First-principles data

According to r2SCAN+rVV10, a shorted capacitor of polar (Pca21) Hf0.5Zr0.5O2 (001) between Ti-ended TiN(111) electrodes (8 cation planes thick, ordered alloy, rock-salt TiN strained to fit the film, single domain, polarization counted from cubic fluorite, with Sn in place of all the outermost cations at its top interface, polarized away from the top interface, planes counted from the interface that the polarization points away from) (remark: not checked against measurements; an interface reacted; the film became distorted at an interface) has a Bader charge averaged over the cations in cation plane 7 of 2.55 e and a Bader charge averaged over the cations in cation plane 8 of 2.03 e.

According to PBEsol, the bcc Mo Σ11 (332)[1-10] symmetric tilt grain boundary containing Sb (area per solute atom of 0.93 nm²) (remark: only its sign in r2SCAN was checked against measurements) has a Rice-Wang change in cleavage work per impurity atom (negative when embrittling), impurity at its minimum-energy site on either cleaved surface of -2.42 eV.

At the r2SCAN+rVV10 level, the reaction C2H5* → H* + C2H4(g) (β-hydride elimination; the group's β H atom goes to the As atom that bore the alkyl) at the two atoms of one dimer (As-C2H5 and bare As) on otherwise clean AlAs(001)-c(4×4)β (the dimer is the middle one of its block, 1.28 nm² cell) (remark: not checked against measurements; other bonds change too; the surface rearranged as it relaxed) shows a ΔE_rxn (separated products) of 1.43 eV, a ΔE_r to the adsorbed product state, prior to desorption of 1.19 eV and an energy needed to release the adsorbed product into the gas phase of 0.24 eV.

At the r2SCAN+rVV10 with HSE06 band edges + a polaron self-interaction correction level, P on Te's site in Mg3CdTe4 in P-43m (an ordered alloy, in the growth that favours it most, with chemical potentials relative to the elements of -0.19 eV for P and -0.83 eV for Te) (remark: not checked against measurements) shows a formation energy in the 0 charge state with the Fermi level at the valence band maximum of 1.46 eV.

At the HSE06 on r2SCAN geometries level, a Ga atom (bonded to 4 O; 3.06 Å from the defect) at interstitial H (charge -1; as H on metal; nearest metals Ga at 1.7 Å, Zn at 1.8 Å, Ga at 2.7 Å, Ga at 3.1 Å and In at 3.2 Å) in amorphous In-Ga-Zn-O (In:Ga:Zn = 2:3:1) (remark: such values missed their lab check; a learned potential made the glass; usually not the lowest form at this charge) shows a ⁷¹Ga quadrupolar coupling constant C_Q of 25.1 MHz.

According to r2SCAN+rVV10 on rev-vdW-DF2 geometries, an ordered monolayer of the carboxylic acid C13H23F3O2 (R-COOH → RCOO* + ½ H2, R = 12,12,12-trifluorododecyl) on clean (100) facet of TiN (4.48 molecules per square nanometre, with 2 in the computational cell) (remark: this kind of calculation missed its lab check; such changes were mostly too negative) has a work function change upon coating of 1.71 eV.

At the PBEsol (partly with r2SCAN force constants) + T-matrix and Boltzmann transport level, lanthanum replacing gallium in wurtzite GaN in #186 (q = +1, S = 1/2, no electron-phonon scattering, orientational average) (remark: the same calculation in r2SCAN missed its lab check on dopants that give free carriers; the defect's scattering is probably a little low; leaves out scattering by the defect's spin or reorientation; rough, as its electronic state depends on the k-points; sensitive to a small gap between the defect's levels) shows a 300 K lattice thermal conductivity at a defect density of 1E17 cm-3 of 222 W/(m·K), a κ_lat(300 K) at a defect concentration of 1×10¹⁸ cm⁻³ of 208 W/(m·K), a phononic thermal conductivity at room temperature with 1 × 10¹⁹ defects per cubic centimetre of 158 W/(m·K) and a phononic thermal conductivity at room temperature with 1 × 10²⁰ defects per cubic centimeter of 71.5 W/(m·K).

According to r2SCAN molecular dynamics, the recoil ejection of Al from the surface of amorphous Al2O3 with fluorine, reconstructed (one trajectory following a 20.64 eV push of Al directly away from the surface along its normal, 3 Al-O and 1 Al-F bonds holding it, 2.74 Å beneath the uppermost atom, 1.11 nm² cell at 0 K) (remark: a learned potential made the glass) has an instantaneous restoring force experienced by Al at time 4.5 fs of 4.21 eV/Å, an instantaneous restoring force experienced by Al at time 9.26 fs of 6.13 eV/Å, an instantaneous restoring force experienced by Al at time 13.56 fs of 6.27 eV/Å, an instantaneous restoring force experienced by Al at time 19.34 fs of 6.46 eV/Å, an instantaneous restoring force experienced by Al at time 26.11 fs of 3.43 eV/Å and an instantaneous restoring force experienced by Al at time 32.48 fs of 2.11 eV/Å.

At the PBE0-D3(BJ)//ωB97X-D3(BJ) level, the vapor-phase ligand metathesis of TiH3I with AlH3 giving TiH4 and AlH2I (remark: not checked against measurements) shows an enthalpy change from reactants to products at 298 K of 46.1 kJ/mol.

According to RPBE-D3//r2SCAN+rVV10, acetic acid adsorbed on graphite(0001) (coverage 0.77 per nm², intact) has an adsorption energy E_ads (negative = exothermic) of -0.30 eV.

According to PBEsol on r2SCAN+rVV10 geometries, a polar Pca2_1 Hf0.5Zr0.5O2(001) slab between the (110) faces of two tungsten electrodes shorted together (8 cation planes thick, ordered alloy, bcc W strained to fit the film, single domain, polarization counted from cubic fluorite, with Sn in place of all the outermost cations at its top interface) (remark: not checked against measurements; an interface reacted) has a ferroelectric modulation of the two-interface mean electron barrier (P↑ minus P↓) of -0.09 eV and an areal energy difference ΔE/A (polarised up minus polarised down) of -0.68 J/m^2.

According to PBEsol at r2SCAN's lattice, the hydrogen interstitial complexed with aluminum replacing hafnium in ferroelectric orthorhombic HfO2 (charge state 0, C1 symmetry) has a bond length r(H–O) in the defect centre of 1.000 Å and a H···O distance from the defect H atom to the nearest acceptor it points toward of 1.765 Å.

According to r2SCAN on r2SCAN+rVV10 geometries, an isolated slab with 8 metal-atom layers built from bulk ferroelectric Pca21 Hf0.5Zr0.5O2 in the (011) orientation (polarization along c, alternating Hf/Zr cation planes, biaxially strained by +1.5%, bare surfaces) (remark: not checked against measurements; includes the effect of the field from its faces' net charge; it may have no barrier to the lower form; only metastable) has a (E_slab − N·E_bulk)/(2A), with E_bulk at the same strain as the slab of 1.865 J/m^2 and a ΔE vs. unstrained bulk m-phase (P21/c) of 627.7 meV per cation.

At the HSE06 on r2SCAN geometries level, Zr_Ti-doped TiO2 anatase (I41/amd) at 6.25% Ti-site occupancy (1.8×10^21 cm^-3) (periodically repeated neutral dopants, lattice constants fixed at the undoped r2SCAN values, no SOC) (remark: not checked against measurements) shows a M_rms·V_cell for dopant scattering of electrons (q = 0.66 Å⁻¹, states 0.12 eV from E_c) of 39 eV Å³.

According to RPBE//r2SCAN+rVV10, the reaction La-O-H* + Ti(OMe)4 → La-O-Ti(OMe)3* + MeOH (next cycle's ligand exchange; following O-H* + LaCp3 → O-La(C5H5)2* + CpH and then O-La(C5H5)2* + H2O → O-La(C5H5)(OH)* + CpH and then O-La(C5H5)(OH)* + H2O → O-La(OH)2* + CpH; the grafted La is bonded to two O and two OH of the surface) on α-cristobalite SiO2(101) with 4.9 single silanols per nm² (1.63 nm² cell) (remark: r2SCAN+rVV10 missed its lab check on barriers; the starting surface has a lower form) has an intrinsic activation energy (adsorbed state to transition state) of 0.48 eV, a relative energy of the TS (separated reactants = 0) of -0.07 eV, a reverse activation energy relative to the adsorbed products of 0.29 eV and an overall energy barrier including desorption (largest rise from any state to a subsequent one) of 0.48 eV.

At the PBEsol on HSE06 geometries level, Cr on Al's site in wurtzite AlN in P63mc (charge +1, spin 1, about C3v symmetry, nucleus: N with 1 Cr at 1.86 Å and 3 Al at 1.93 to 1.94 Å, 1.86 Å from the atom with the most spin, mean of 3 alike) shows a ¹⁴N Fermi contact hyperfine constant of -3.08 MHz, a ¹⁴N dipolar HFCC A_dip (A∥ = A_iso + 2A_dip) of -0.89 MHz, a quadrupolar coupling constant C_Q for nitrogen-14 of 0.60 MHz and a spin density integrated over the atom's Voronoi cell of 0.011 electrons.